DFT results

Crystal; System; Functional; Remark; Result
oxygen-vacancy–sulfur complex near the interface of an amorphous Al2O3 film on amorphous InGaZnO4; 1.2 Å from interface 1 on the amorphous Al2O3 side; HISS; "one site in one model; includes a wider rearrangement of the stack; a lower structure may be missing; not checked against measurements"; "passivation reaction energy (negative if exothermic) exchanging atoms with orthorhombic S8 (Fermi level at mid-gap of amorphous InGaZnO4) 2.29 eV; passivation energy, H2S in and H2 out, exothermic < 0, Fermi level at amorphous InGaZnO4 mid-gap 2.78 eV"
Si dangling bond (backed by two Ge and one Si) with added S near the interface of HfO2/SiO2 on Si0.75Ge0.25(001) strained to Si; interface 4: lower (001) face of Si0.75Ge0.25 abutting SiO2, 0.6 Å into Si0.75Ge0.25; HSE06; "one site in one model; the site was built around H, so may be tight; a lower structure may be missing; the passivant also bonds to other atoms; not checked against measurements"; "passivation reaction energy (negative if exothermic) exchanging atoms with orthorhombic S8 (Fermi level at mid-gap of Si0.75Ge0.25) -0.90 eV; passivation reaction energy (negative if exothermic) from H2S, releasing H2 (Fermi level at mid-gap of Si0.75Ge0.25) -0.47 eV"
V_O with added S near the a-SiO2/a-InGaZnO4 interface (model 2); 0.5 Å from interface 1 on the amorphous InGaZnO4 side; r2SCAN; "one site in one model; includes a wider rearrangement of the stack; a lower structure may be missing; not checked against measurements"; "passivation reaction energy (negative if exothermic) exchanging atoms with orthorhombic S8 (Fermi level at mid-gap of amorphous InGaZnO4) -0.22 eV; passivation energy, H2S in and H2 out, exothermic < 0, Fermi level at amorphous InGaZnO4 mid-gap 0.06 eV"
oxygen-vacancy–sulfur complex near the interface of an amorphous HfO2 film on amorphous InGaZnO4; 0.8 Å from interface 1 on the amorphous InGaZnO4 side; HISS; "one site in one model; a nearby site is lower; a lower state of another sort isn't counted; includes a wider rearrangement of the stack; a lower structure may be missing; the passivant doesn't stay bonded at the defect; not checked against measurements"; "passivation reaction energy (negative if exothermic) exchanging atoms with orthorhombic S8 (Fermi level at mid-gap of amorphous InGaZnO4) -1.75 eV; passivation energy, H2S in and H2 out, exothermic < 0, Fermi level at amorphous InGaZnO4 mid-gap -1.25 eV"